ScNi6Zn6 in Immm; r²SCAN; volume: 12.8 Å³/atom